C10H8N2 (P21/c, No. 14) by DFT (LDA) (remark: doubtful) -> hole mass (harmonic mean over directions) 4.602 m_e
Zn2Cd3Se4Te (Imm2, No. 44) by DFT-PBEsol -> hole mass (harmonic mean over directions) 0.490 m_e, shear modulus (Hill average) 18.97 GPa, Young's modulus (Hill average) 50.79 GPa, Poisson's ratio (Hill average) 0.339, longitudinal speed of sound in a polycrystal 3.702 km/s
C12H12N2Te2 (P-1, No. 2), P = 4 GPa by TASK -> calculated band gap 1.60 eV
SrCr2O5 (P21/m) by DFT-PBEsol -> net moment 0.00 μB/atom
SnGa2ZnO6 (R3, No. 146) by AM05 -> mean electron mass 0.21 m_e
SnZnAgNaS4 (I-4, No. 82), biaxially strained by +2% in the (100) plane by DD-r2SCANH -> calculated band gap 2.36 eV
CuCoLa2Mg (P4/mmm, No. 123) by hybrid DFT (HSE06) -> density of states within about 0.2 eV of the Fermi level 0.430 states/eV per atom
Al3SiCP2N (Pm, No. 6), ordered, space group Pm, 62% unlike pairs by DFT-PBEsol -> volume 14.6 Å³/atom
Cu4RuTa (F-43m, No. 216) by DFT-PBEsol -> volume 12.4 Å³/atom
C7H4F2Se (P21/m, No. 11), P = 0.5 GPa by r2SCAN+D3(BJ) (remark: doubtful: the cell isn't fully relaxed) -> hole mass (harmonic mean over directions) 4.691 m_e
AlGa6N3As4 (Imm2, No. 44) by DFT (r2SCAN) -> longest distance from As to its first shell of neighbours 2.390 Å
C16H14IN3S2 (P1, No. 1) by PBEsol+D3 -> mean electron mass 4.18 m_e